First-principles data

RhSbSe4 (space group C2/m), sheet, 4 layers
functional: HSE06+D3
electron affinity χ: 4.9 eV

hexagonal Nb2CoNi3 (10-10) (space group P6_3/mmc), 12.3 Å slab
functional: DFT (PBEsol)
average nearest-neighbour interatomic distance: 2.452 Å
slab thickness between the outermost nuclei: 11.00 Å
shortest interatomic distance: 2.275 Å

orthorhombic Sc5Sb4Se (space group Immm)
functional: DFT (PBEsol)
remark: without LO-TO splitting
highest Γ-point phonon frequency: 243 cm-1

tetragonal Y4ScS4 (space group I4/m)
functional: PET-MAD-S 1.6 (machine-learned potential)
volume: 22 Å^3/atom

tetragonal Mg4Pt5Al (1 0 1) (space group P4/mmm), 8.6 Å slab
functional: r2SCAN meta-GGA
density of states within about 0.2 eV of the Fermi energy: 0.287 states/eV per atom

rhombohedral TaWMoCo9 (space group R3m)
functional: r2SCAN meta-GGA
a-axis lattice constant: 5.064 Å
c-axis length: 18.38 Å

rhombohedral FrNa2Cu3P2 (space group R-3m), Ba_Fr defect, 1/4 substitution
functional: r2SCAN+SOC
remark: doubtful: it includes the strain energy of another functional's geometry
ΔE_sub: -0.5 eV

monoclinic Y2Au2Si3 (space group P2_1/m), neutral V_Si defect (3-fold site), cell size N_atoms = 28
functional: HSE06 hybrid DFT
density of states within about 0.4 eV of the Fermi energy: 0.250 states/eV per atom

Tl3NbO4 (space group Imm2), Hg substituting for Tl (3-fold site), 1 in 12
functional: r2SCAN meta-GGA
a-axis lattice constant: 6.175 Å
length of lattice vector b: 8.412 Å
c-axis length: 6.535 Å
average distance from the dopant site to its 3 nearest neighbors: 2.505 Å
relative change in volume per atom: -0.934 %

tetragonal ScHfCu (1 1 0) (space group I4mm), 6.7 Å slab
functional: r2SCAN meta-GGA
density of states within about 0.2 eV of the Fermi energy: 1.082 states/eV per atom

Sc2Co3Al (space group P63/mmc)
functional: MACE-MPA-0 (machine-learned potential)
remark: without LO-TO splitting
highest Γ-point phonon frequency: 363 cm-1

In7NP6 (space group Imm2), neutral In vacancy (site 4 of 4), 28-atom cell, from the pure elements
functional: SCAN+rVV10
remark: doubtful: it includes the strain energy of another functional's geometry
defect formation energy: 4.2 eV

Zr8CN7 (space group P4/mmm), neutral N vacancy (site 3 of 4), 32-atom cell
functional: HISS
density of states within about 0.4 eV of the Fermi energy: 0.261 states/eV per atom

trigonal Sc3Si5 (space group P31m), Ga_Si defect (6-fold site), 1/15 substitution
functional: r2SCAN-L
density of states within about 0.4 eV of the Fermi energy: 0.350 states/eV per atom

monoclinic BaP3 (space group C2/m), Sn_P defect (3-fold site), 1/24 substitution
functional: r2SCAN meta-GGA
a-axis lattice constant: 11.86 Å
length of lattice vector b: 7.764 Å
c-axis length: 4.791 Å
average distance from the dopant site to its 3 nearest neighbors: 2.549 Å
relative change in volume per atom: 1.950 %

triclinic BaCrP2O7 (space group P-1)
functional: DD-RSH-CAM
theoretical largest energy gap near the Fermi level: 7.606 eV
theoretical energy gap between occupied and unoccupied states: 7.606 eV
largest local magnetic moment (spin contribution): 3.417 μ_B

rhombohedral Fe3Ni (0001) (space group R-3m), 4.0 Å slab
functional: DFT (PBEsol)
magnetic moment per atom: 2.3 μ_B/atom

monoclinic Y2ScAlO6 (0 1 0) (space group P2_1/c), 5.5 Å slab
functional: r2SCAN meta-GGA
electron affinity χ: 2.3 eV

tetragonal CaFeNiSi2 (1 0 0) (space group I-4m2), 7.7 Å slab
functional: HSE06 hybrid DFT
theoretical band gap: 0.0 eV

rhombohedral Cr3GaHfSe8 (space group R3m), neutral V_Cr defect, cell size N_atoms = 26
functional: r2SCAN meta-GGA
average nearest-neighbor outward relaxation at the defect site: 0.030 Å
maximum host-atom displacement Δr_max: 0.234 Å

β-MoSi2
functional: SCAN+rVV10
theoretical largest energy gap near the Fermi level: 0.246 eV
theoretical energy gap between occupied and unoccupied states: 0.246 eV

monoclinic Rb2PtTe2 (space group C2/m), Li_Pt defect, 1/7 substitution
functional: r2SCAN meta-GGA
ΔE_sub: 0.1 eV

tetragonal Ca4Sb2S (space group I-42d), neutral Ca_i defect, cell size N_atoms = 28
functional: DFT (PBEsol)
remark: doubtful: the moment doesn't fit the electron count, so bands are partly filled on this k-mesh
net spin magnetisation per cell: 0.658 μ_B
largest local magnetic moment (spin contribution): 0.037 μ_B

orthorhombic SrHfO3 (space group Cmcm), Er_Sr defect (8-fold site), 1/8 substitution
functional: DFT (PBEsol)
remark: doubtful: the cell's symmetry or starting geometry may have kept it from a lower structure
average distance from the dopant site to its 8 nearest neighbors: 2.665 Å
relative change in volume per atom: -0.546 %